Task: estimate the PBEsol+SOC result for TiCo [Pm-3m] (+2% biaxial strain in the (110) plane).
Answer: magnetization M 0.3 μ_B/atom

Task: estimate the optB88-vdW+U result for hexagonal Cu4LaMg2Sm [P-6m2] (uniaxial [0001] strain of -1%).
Answer: magnetization M 0.8 μ_B/atom

Task: estimate the DFT-PBEsol result for hexagonal uranium disilicide.
Answer: magnetization M 0.5 μ_B/atom

Task: estimate the HSEsol result for monoclinic AlMn5Pt6 [C2/m] (remark: not the ground state).
Answer: magnetization M 1.9 μ_B/atom

Task: estimate the PBE0 result for orthorhombic F2I2Ru [Cmmm].
Answer: magnetization M 0.0 μ_B/atom

Task: estimate the PBEsol+SOC result for rhombohedral Ir2Np [R-3m].
Answer: magnetization M 0.0 μ_B/atom

Task: estimate the DFT-PBEsol result for LiNi2IO6 [R3].
Answer: magnetization M 0.0 μ_B/atom

Task: estimate the DFT-r2SCAN result for mu-Fe6Ta7.
Answer: magnetization M 0.9 μ_B/atom

Q: What does DFT-HSE06 give for orthorhombic KNp2S6 [Immm]?
A: The magnetization M is 0.8 μ_B/atom.

Q: What does DFT-PBEsol give for MnCo5Ga2 [I4/mmm] (+1% biaxial strain in the (110) plane)?
A: The magnetization M is 1.1 μ_B/atom.

Q: What does DFT-HSE06 give for hexagonal Ge3Ru7Si [P-6m2]?
A: The magnetization M is 0.4 μ_B/atom.

Task: estimate the DFT-PBEsol result for Fe2Pt2Ni7 [C2/m].
Answer: magnetization M 0.9 μ_B/atom